ZrTeSe [P3m1, No. 156] / optB86b-vdW / ρ 5.97 g/cm³ / energy above the convex hull of competing phases 2 meV atom⁻¹ / electronic density of states at the Fermi level N(EF) 0.23 per eV per atom